According to transition-state theory on r2SCAN+rVV10, a single Cu adatom on Cu(111) with Ag in a quarter of its top layer (remark: not checked against measurements; the added element's arrangement is assumed; the prefactor is assumed, and may be tenfold off) has a single-path rate of place exchange between adatom and surface atom at 25 °C of 7.7e-06 s⁻¹, a single-path rate of place exchange between adatom and surface atom at 100 °C of 0.027 s⁻¹, a single-path rate of place exchange between adatom and surface atom at 250 °C of 300 s⁻¹ and a single-path rate of place exchange between adatom and surface atom at 400 °C of 53000 s⁻¹.